DFT results

Q: What does ωB97M-V/SMD//B3LYP-D4 with no outer waters give for aqueous [Sn(C2O4)(OH)2(H2O)2] (octahedral, singlet, ligand bound by 2 carboxyl O; ligand, in any protonation state: oxalate)?
A: The Wiberg bond order from Sn to the ligand's carboxyl O is 0.43, the Wiberg bond order from Sn to hydroxide is 0.66 and the Wiberg bond order from Sn to water is 0.32.

Q: What does ωB97M-V/SMD//B3LYP-D4 with no outer waters give for [Sn(C₂O₄)(OH)₄]2− in water (octahedral, singlet, ligand bound by 2 carboxyl O; ligand, in any protonation state: oxalate)?
A: The Wiberg bond order from Sn to the ligand's carboxyl O is 0.33 and the Wiberg bond order from Sn to hydroxide is 0.56.